Calculated properties

- bare CoSi2(111), ending in a Si-Co-Si trilayer, ordered monolayer of the thiol C10H5F17S (R-SH → RS* + ½ H2, R = 1H,1H,2H,2H-perfluorodecyl), 3.28 molecules per nm², 2 per cell: optB88-vdW on rev-vdW-DF2 geometries (remark: this kind of calculation missed its lab check; such changes were mostly too negative; noisy by about 0.05 eV) coating-induced work function change -0.05 eV
- clean cobalt (0001) surface, ordered monolayer of the phosphonic acid C11H26NO3P (R-PO(OH)2 → RPO3H* + ½ H2, R = 11-aminoundecyl), 1-molecule cell, 4.76 molecules/nm²: optB88-vdW on rev-vdW-DF2 geometries (remark: this kind of calculation missed its lab check; such changes were mostly too negative; noisy by about 0.05 eV) coating-induced work function change -2.10 eV
- clean rutile SnO2(110) slab, ordered monolayer of the phosphonic acid C12H11O3P (R-PO(OH)2 → RPO3H* + H*, R = biphenyl-4-yl, H* on a surface anion), 2-molecule cell, 3.11 molecules/nm²: optB88-vdW on rev-vdW-DF2 geometries (remark: this kind of calculation missed its lab check; sensitive to the slab's thickness; such changes were mostly too negative; a proton has passed between the heads, so the equation gives their average form) coating-induced work function change Δφ from the vacuum level shift under flat-band conditions -1.86 eV
- bare WC(0001), ending in W, ordered monolayer of the thiol C8H18S (R-SH → RS* + ½ H2, R = octyl), 1-molecule cell, 4.55 molecules/nm²: r2SCAN+rVV10 on rev-vdW-DF2 geometries (remark: this kind of calculation missed its lab check; such changes were mostly too negative) coating-induced work function change -2.55 eV
- bare tetragonal SrTiO3(001), SrO-ended, ordered monolayer of the alcohol C10H5F17O (R-OH → RO* + H*, R = 1H,1H,2H,2H-perfluorodecyl, H* on a surface anion), 2-molecule cell, 2.2 molecules/nm²: r2SCAN+rVV10 on rev-vdW-DF2 geometries (remark: this kind of calculation missed its lab check; such changes were mostly too negative) coating-induced work function change Δφ from the vacuum level shift under flat-band conditions 1.60 eV
- clean silver (111) surface, ordered monolayer of the phosphonic acid C6H2F5O3P (R-PO(OH)2 → RPO3H* + ½ H2, R = pentafluorophenyl), 2-molecule cell, 3.97 molecules/nm²: rev-vdW-DF2 (remark: this kind of calculation missed its lab check; such changes were mostly too negative) coating-induced work function change 0.84 eV
- hydroxylated monoclinic HfO2(-111), with 2.3 terminal OH and 2.3 bridging OH per nm², ordered monolayer of the silanetriol C10H7F17O3Si (O-H* + R-Si(OH)3 → O-Si(OH)2R* + H2O, R = 1H,1H,2H,2H-perfluorodecyl), 2.29 molecules per nm², 1 per cell: rev-vdW-DF2 (remark: this kind of calculation missed its lab check; such changes were mostly too negative; the silanes aren't cross-linked; protons moved, so the layer isn't quite the equation's product; includes a rearrangement of the surface) coating-induced work function change Δφ from the vacuum level shift under flat-band conditions -0.27 eV
- bare AlN(10-10), ordered monolayer of the thiol C12H23F3S (R-SH → RS* + H*, R = 12,12,12-trifluorododecyl, H* on a surface anion), 2.59 molecules per nm², 2 per cell: r2SCAN+rVV10 on rev-vdW-DF2 geometries (remark: this kind of calculation missed its lab check; such changes were mostly too negative) coating-induced work function change Δφ from the vacuum level shift under flat-band conditions -0.01 eV
- bare Pt(111), ordered monolayer of the amine C12H27N (R-NH2 → RNH2*, R = dodecyl), 3.75 molecules per nm², 1 per cell: optB88-vdW on rev-vdW-DF2 geometries (remark: this kind of calculation missed its lab check; such changes were mostly too negative; noisy by about 0.05 eV) coating-induced work function change -3.15 eV
- clean gold (111) surface, ordered monolayer of the phosphonic acid C7H9O3P (R-PO(OH)2 → RPO3H* + ½ H2, R = benzyl), 1-molecule cell, 3.43 molecules/nm²: rev-vdW-DF2 (remark: this kind of calculation missed its lab check; such changes were mostly too negative; without the herringbone reconstruction) coating-induced work function change -0.81 eV
- α-Al2O3(0001) (hydroxylated, 15.3 μ-OH/nm²), ordered monolayer of the aminosilane C10H16F9NSi (O-H* + R-SiMe2(NMe2) → O-SiMe2R* + HNMe2, R = 1H,1H,2H,2H-perfluorohexyl), 2-molecule cell, 3.41 molecules/nm²: BEEF-vdW on rev-vdW-DF2 geometries (remark: this kind of calculation missed its lab check; such changes were mostly too negative) coating-induced work function change Δφ from the vacuum level shift under flat-band conditions 2.42 eV
- bare Nb(110), ordered monolayer of the thiol C8H18S (R-SH → RS* + ½ H2, R = octyl), 5.21 molecules per nm², 2 per cell: rev-vdW-DF2 (remark: this kind of calculation missed its lab check; such changes were mostly too negative) coating-induced work function change -2.33 eV
- clean nickel (111) surface, ordered monolayer of the thiol C11H24S (R-SH → RS* + ½ H2, R = undecyl), 1-molecule cell, 3.85 molecules/nm²: rev-vdW-DF2 (remark: this kind of calculation missed its lab check; such changes were mostly too negative) coating-induced work function change -1.87 eV
- pristine (010) surface of β-Ga2O3, ordered monolayer of the thiol C8H18S (R-SH → RS* + H*, R = octyl, H* on a surface anion), 2-molecule cell, 2.91 molecules/nm²: BEEF-vdW on rev-vdW-DF2 geometries (remark: this kind of calculation missed its lab check; such changes were mostly too negative) coating-induced work function change Δφ from the vacuum level shift under flat-band conditions -1.05 eV
- clean tantalum (110) surface, ordered monolayer of the phosphonic acid C6H7O3P (R-PO(OH)2 → RPO3* + H2, R = phenyl), 2-molecule cell, 3.72 molecules/nm²: r2SCAN+rVV10 on rev-vdW-DF2 geometries (remark: this kind of calculation missed its lab check; such changes were mostly too negative) coating-induced work function change -2.98 eV
- clean iridium (111) surface, ordered monolayer of the carboxylic acid C13H26O2 (R-COOH → RCOO* + ½ H2, R = dodecyl), 1-molecule cell, 5.24 molecules/nm²: rev-vdW-DF2 (remark: this kind of calculation missed its lab check; such changes were mostly too negative) coating-induced work function change -2.38 eV
- bare Al(111), ordered monolayer of the phosphonic acid C11H23O3P (R-PO(OH)2 → RPO3H* + ½ H2, R = undec-10-enyl), 4.15 molecules per nm², 2 per cell: r2SCAN+rVV10 on rev-vdW-DF2 geometries (remark: this kind of calculation missed its lab check; such changes were mostly too negative; a thicker slab binds a little more weakly) coating-induced work function change -1.57 eV
- Si(111) with every atop Si site capped by one H atom, ordered monolayer of the alkene C13H24 (Si-H* + R-CH=CH2 → Si-CH2CH2R*, R = undec-10-enyl), 2-molecule cell, 3.91 molecules/nm²: optB88-vdW on rev-vdW-DF2 geometries (remark: this kind of calculation missed its lab check; such changes were mostly too negative) coating-induced work function change Δφ from the vacuum level shift under flat-band conditions -0.50 eV
- bare (100)-oriented MgO surface, ordered monolayer of the thiol C12H26S (R-SH → RS* + H*, R = dodecyl, H* on a surface anion), 2-molecule cell, 3.25 molecules/nm²: optB88-vdW on rev-vdW-DF2 geometries (remark: this kind of calculation missed its lab check; such changes were mostly too negative; protons moved, so the layer isn't quite the equation's product) coating-induced work function change Δφ from the vacuum level shift under flat-band conditions 0.49 eV
- bare monoclinic ZrO2(001), ordered monolayer of the alcohol C10H5F17O (R-OH → RO* + H*, R = 1H,1H,2H,2H-perfluorodecyl, H* on a surface anion), 2.48 molecules per nm², 2 per cell: BEEF-vdW on rev-vdW-DF2 geometries (remark: this kind of calculation missed its lab check; such changes were mostly too negative; the surface may rebuild to a lower form) coating-induced work function change Δφ from the vacuum level shift under flat-band conditions -0.42 eV
- clean palladium (111) surface, ordered monolayer of the thiol C6H6S (R-SH → RS* + ½ H2, R = phenyl), 2-molecule cell, 5.09 molecules/nm²: BEEF-vdW on rev-vdW-DF2 geometries (remark: this kind of calculation missed its lab check; r2SCAN+rVV10's magnetism here may be an artefact; such changes were mostly too negative) coating-induced work function change -2.02 eV
- bare (110)-oriented NiAl surface, ordered monolayer of the amine C10H6F17N (R-NH2 → RNH2*, R = 1H,1H,2H,2H-perfluorodecyl), 1-molecule cell, 2.89 molecules/nm²: optB88-vdW on rev-vdW-DF2 geometries (remark: this kind of calculation missed its lab check; such changes were mostly too negative; noisy by about 0.05 eV) coating-induced work function change -0.87 eV
- bare TiN(100), ordered monolayer of the carboxylic acid C19H38O2 (R-COOH → RCOO* + ½ H2, R = octadecyl), 3.74 molecules per nm², 1 per cell: optB88-vdW on rev-vdW-DF2 geometries (remark: this kind of calculation missed its lab check; such changes were mostly too negative; noisy by about 0.05 eV) coating-induced work function change 0.18 eV
- bare (110)-oriented RuAl surface, ordered monolayer of the sulfonic acid C10H5F17O3S (R-SO3H → RSO3* + ½ H2, R = 1H,1H,2H,2H-perfluorodecyl), 2-molecule cell, 3.19 molecules/nm²: rev-vdW-DF2 (remark: this kind of calculation missed its lab check; r2SCAN+rVV10's magnetism here may be an artefact; such changes were mostly too negative) coating-induced work function change 0.48 eV
- Ge(111), with one H on each top Ge atom, ordered monolayer of the alkyne C6H10 (Ge-H* + R-C≡CH → Ge-CH=CHR*, R = butyl), 4.81 molecules per nm², 2 per cell: r2SCAN+rVV10 on rev-vdW-DF2 geometries (remark: this kind of calculation missed its lab check; such changes were mostly too negative) coating-induced work function change Δφ from the vacuum level shift under flat-band conditions -1.09 eV
- clean rutile TiO2(110) slab, ordered monolayer of the amine C18H39N (R-NH2 → RNH2*, R = octadecyl), 2-molecule cell, 5.23 molecules/nm²: optB88-vdW on rev-vdW-DF2 geometries (remark: this kind of calculation missed its lab check; sensitive to the slab's thickness; such changes were mostly too negative; not every molecule is bonded to the surface) coating-induced work function change Δφ from the vacuum level shift under flat-band conditions -1.66 eV
- bare hexagonal La2O3(0001), ordered monolayer of the amine C8H19N (R-NH2 → RNH2*, R = octyl), 2-molecule cell, 4.99 molecules/nm²: r2SCAN+rVV10 on rev-vdW-DF2 geometries (remark: this kind of calculation missed its lab check; such changes were mostly too negative) coating-induced work function change Δφ from the vacuum level shift under flat-band conditions -1.38 eV
- bare Ru(0001), ordered monolayer of the alcohol C10H5F17O (R-OH → RO* + ½ H2, R = 1H,1H,2H,2H-perfluorodecyl), 3.17 molecules per nm², 2 per cell: r2SCAN+rVV10 on rev-vdW-DF2 geometries (remark: this kind of calculation missed its lab check; such changes were mostly too negative) coating-induced work function change 0.05 eV
- theta-TaN(0001) terminated by Ta, ordered monolayer of the carboxylic acid C13H26O2 (R-COOH → RCOO* + ½ H2, R = dodecyl), 1-molecule cell, 4.48 molecules/nm²: BEEF-vdW on rev-vdW-DF2 geometries (remark: this kind of calculation missed its lab check; such changes were mostly too negative; a carboxylate has bent over, and binds through its carbon too) coating-induced work function change -2.26 eV
- clean rhodium (111) surface, ordered monolayer of the phosphonic acid C8H19O3P (R-PO(OH)2 → RPO3* + H2, R = octyl), 1-molecule cell, 4.02 molecules/nm²: BEEF-vdW on rev-vdW-DF2 geometries (remark: this kind of calculation missed its lab check; such changes were mostly too negative) coating-induced work function change -0.80 eV
- clean rutile GeO2(110) slab, ordered monolayer of the alcohol C8H18O (R-OH → RO* + H*, R = octyl, H* on a surface anion), 1-molecule cell, 2.8 molecules/nm²: r2SCAN+rVV10 on rev-vdW-DF2 geometries (remark: this kind of calculation missed its lab check; sensitive to the slab's thickness; such changes were mostly too negative) coating-induced work function change Δφ from the vacuum level shift under flat-band conditions -1.69 eV
- bare Cu(100), ordered monolayer of the alcohol C18H38O (R-OH → RO* + ½ H2, R = octadecyl), 3.94 molecules per nm², 1 per cell: optB88-vdW on rev-vdW-DF2 geometries (remark: this kind of calculation missed its lab check; such changes were mostly too negative; noisy by about 0.05 eV) coating-induced work function change -0.64 eV